DFT results

## Sr3Au2 in R-3, v_Sr⁰, under Sr-rich growth conditions, 3a site at x = 0, y = 0, z = 0
r2SCAN results
unrelaxed formation energy: 1.41 eV

## MgGeTe2 in R-3m, As_Ge, under the most favorable growth conditions for the defect
r²SCAN+rVV10 with HSE06 band edges results
formation energy with Fermi level in mid gap: 0.70 eV

## CuMg2InS4 in I-42m, paired Cu-on-Mg and Mg-on-Cu antisites, charge: 0
r2SCAN results
energy to exchange two nearby atoms: 0.27 eV

## Rh2FeSb in I4/mmm
r2SCAN results
sizes of spin moments (with spin-orbit coupling, Rh): 0.25 μB
sizes of spin moments (with spin-orbit coupling, Fe): 3.21 μB
net spin moment (with spin-orbit coupling): 3.60 μB per formula unit

## Nb2Pd3Se8 in Pbam, Nb_Pd, on the 4g position, fractional coordinates 0.14, 0.28, 0
r²SCAN with HSE06 band edges results
unpaired electrons (charge +2): 1
unpaired electrons (charge +1): 0.00
unpaired electrons (charge 0): 1

## c-boron nitride, v_B-Mg_B
r2SCAN results
remark: Mg_B–v_B(+1) can rearrange into a lower defect; the host may rearrange around Mg_B–v_B(+1); Mg_B–v_B(0) can rearrange into a lower defect; Mg_B–v_B can rearrange into a lower defect
transition level above valence band (+1/0): -0.04 eV

## Co2V2O5(SeO3)2 in P21/m
r²SCAN+U results
energy of formation: -1.61 eV/atom

## CuHg2AlSe4 in I-4, Si_Al
HSE06 results
transition level above valence band (+1/0): 0.87 eV
transition level below conduction band (+1/0): 0.00 eV

## Cu2MgSnTe4 in I-42m, Ni on Sn's site
r²SCAN+rVV10 with HSE06 band edges results
transition level above valence band (0/-1): 0.35 eV
transition level below conduction band (0/-1): 0.58 eV

## (001) Ruddlesden–Popper Ba3Hf2S7 surface in I4/mmm, terminated by S over Ba, from the bulk band edges
HSE06 results
ionization energy: 4.69 eV

## CuInGeSe4 in I-4, v_Cu, under the most favorable growth conditions for the defect
r²SCAN+rVV10 with HSE06 band edges results
formation energy with Fermi level at valence band top (charge 0): 0.82 eV
formation energy with Fermi level at valence band top (charge -1): 0.89 eV

## La3CuSiSe7 in P63, Mg_Cu
r²SCAN+rVV10 with HSE06 band edges results
remark: further charges may be stable
transition level above valence band (+1/0): 2.23 eV
transition level below conduction band (+1/0): 0.04 eV

## ZnS, Al migration by the interstitial mechanism, zinc-blende, charge +1
r2SCAN results
remark: this method missed its lab check
migration barrier (in all three dimensions): 0.95 eV

## ordered Sr0.75Ca0.25O in Cmmm, La_Ca, under the most favorable growth conditions for the defect
r²SCAN with HSE06 band edges results
formation energy with Fermi level at valence band top (charge +1): -4.17 eV
formation energy with Fermi level at valence band top (charge 0): 0.62 eV

## (101) BaAl4 surface in I4/mmm, terminated by a half-occupied layer of Ba over Al
r2SCAN results
outer atoms move out from slab middle (Ba): -0.07 Å

## scandium carbodiimide in R-3c, Li_i, atomic chemical potentials pinned by the products of host decomposition
r²SCAN with HSE06 band edges results
remark: further charges may be stable
formation energy with Fermi level at valence band top (charge +1): -2.39 eV
formation energy with Fermi level at valence band top (charge 0): 1.67 eV